DFT results

| formula | space group | method | formation energy [eV per atom] |
|---|---|---|---|
| SrF4 | C2/m | DFT-r2SCAN | -2.48 |
| Ba2RhIrN2 | Pmmm | DFT-r2SCAN | -0.62 |
| Ti8MnSn2 intermetallic | Immm | DFT-r2SCAN | -0.22 |
| ZrIr7 intermetallic | Fm-3m | DFT-r2SCAN | -0.39 |